Calculated properties

Co2AuCuN (space group P4/mmm)
functional: BEEF-vdW
remark: not the ground state
electronic DOS in a window of about ±0.4 eV centered on the Fermi energy: 1.196 states/eV per atom
maximum local spin moment: 0.896 Bohr magnetons

SrCd4Mg (space group P4/mmm)
functional: MACE-MPA-0 (machine-learned potential)
K0: 29 GPa

TiC (space group P-6m2)
functional: GW (G0W0 from PBE)
remark: doubtful
Fermi velocity averaged over the Fermi surface: 2.703 10⁵ m/s

Al4BP5 (space group I-4m2)
functional: GFN1-xTB (tight binding)
remark: without LO-TO splitting
highest optical phonon frequency at Γ: 579 cm-1

Ga2STe2 (space group C2/m), [001], [010] shear strain component = +3.6%
functional: TASK
theoretical min. direct gap: 1.669 eV

CSe2 (space group P42/mnm), relaxed from P41212
functional: PET-OMat-S+D3(BJ) (machine-learned potential)
ΔHf: 0.74 eV atom⁻¹

InGaSTe (space group Ima2), at 4.5 GPa
functional: LAK
theoretical min. direct gap: 0.606 eV

VCu5 (space group Cmmm)
functional: r²SCAN
magnetic moment: 0.45 Bohr magnetons per atom

MgPd2Zn (space group Fm-3m)
functional: PBEsol
electronic DOS in a window of about ±0.2 eV centered on the Fermi energy: 0.429 states/eV per atom
Fermi velocity averaged over the Fermi surface: 6.935 10⁵ m/s

MgIn2O4 (space group Cmce)
functional: MACE-MPA-0 (machine-learned potential)
ΔHf: -1.90 eV atom⁻¹

TaRhCoZn (space group I-4m2)
functional: SevenNet-0 (machine-learned potential)
wavenumber of the lowest-lying optical phonon at the Brillouin zone centre (negative if imaginary): 96.46 cm-1

PtSi2O4 (space group P21/c), -3% uniaxial strain along [100], other dimensions held
functional: r²SCAN+rVV10
strain-induced change in total energy: 14.30 meV per atom
uniaxial stress (tension positive): -14.46 GPa